RPBE ΔSCF on r²SCAN+rVV10 geometries run on adsorbate-free Rh(111), surface Rh atom (bonded to 9 Rh, and to F of the adsorbate; level with the adsorbate-free surface's top heavy atom; one of 6 alike) beside reacted XeF2 (split into Xe (on Rh) and 2 × F (on Rh)), coverage 1.01 per nm² (remark: its lab check passed, but had no case like this; other products may be lower) finished: Fermi-referenced Rh 3d5/2 XPS binding energy calibrated to a single measured peak = 306.82 eV, Rh 3d5/2 BE shift from the substrate signal = -0.40 eV